DFT results

Compound & Space group & System & Functional & Remark & Highest-frequency Γ mode without LO–TO splitting [cm^-1] \\
\hline
orthorhombic WNbC$_2$ & Pmm2 & - & MACE-MPA-0 (machine-learned potential) & without LO-TO splitting & 567 \\
rhombohedral Zr$_3$SeS$_5$ & R3 & +1% biaxial strain in the (0001) plane, other dimensions held & PET-OMAD-S+D3(BJ) (machine-learned potential) & without LO-TO splitting & 329 \\